{"compound": "VSrTlO₅", "space_group": "C2/c", "method": "DFT-HSE06", "calculated bandgap energy [eV]": 3.47}
{"compound": "lutetium orthoaluminate perovskite", "method": "DFT-HSE06", "calculated bandgap energy [eV]": 7.72}